{"compound": "Cu3Ti2Ca", "space_group": "P4/mmm", "method": "DFT-LDA", "remark": "doubtful: it includes the strain energy of another functional's geometry", "ΔH_f [eV/atom]": 0.0}
{"compound": "PbSc2S4", "space_group": "R-3m", "method": "BEEF-vdW", "ΔH_f [eV/atom]": -0.8}